## AlGa2N3 (#44), (100) surface, 7.9 Å thick layer
PBEsol results
electron affinity: 3.91 eV

## NiClI (R3m), sheet, 1 layer
PBE+D3(BJ) results
cleavage energy: 0.30 J/m2